compound; system; functional; remark; result
short-circuited TiN(111)/ZrO2(001)/TiN(111) capacitor with a polar Pca2_1 film and Ti-terminated electrodes; 8 cation planes thick, rock-salt TiN strained to fit the film, abrupt single-domain model, polarization counted from cubic fluorite, with 1 O removed for each outermost cation at its top interface, polarized away from the top interface, at the interface that the polarization points toward; r²SCAN+rVV10; "not checked against measurements; the film reconstructed here"; "distance between the film's outermost cation plane and the first electrode plane 2.60 Å; intralayer buckling of the electrode's 1st layer 0.26 Å; Bader charge summed over the near half of the electrode, per interface area 5.66 e/nm²; ⟨q_Bader⟩ of the film's outermost O atoms -1.42 e; maximum O–cation rumpling at the film's termination (positive for O outward) 1.51 Å"
amorphous ternary oxide containing indium and zinc in a mole ratio of 2 to 1; "In atom (bonded to 6 O; 3.92 Å from the defect) at an O vacancy holding one H (charge +1; as H on metal; the missing O was bonded to 3 In and 1 Zn; nearest metals In at 2.1 Å, Zn at 2.4 Å, In at 2.6 Å, In at 2.7 Å and In at 3.0 Å)"; r²SCAN; "not checked against measurements; a learned potential made the glass; includes a lasting rearrangement of the glass; without the cell's charged background, about 0.2 eV higher per unit of positive charge; with the core hole its sign may differ"; "initial-state indium 1s core-electron binding energy minus its mean value in the film without defects 0.07 eV; initial-state In 1s core-level binding energy shift relative to the same atom in the defect-free structure 0.25 eV"